First-principles data

We ran PBEsol at r2SCAN's lattice on a defect pair of a Fe dopant on a Ga site and a Li interstitial in hexagonal GaN (charge state 0, Cs symmetry) and found that its average distance between the defect Li atom and 2 neighboring N atoms is 1.877 Å.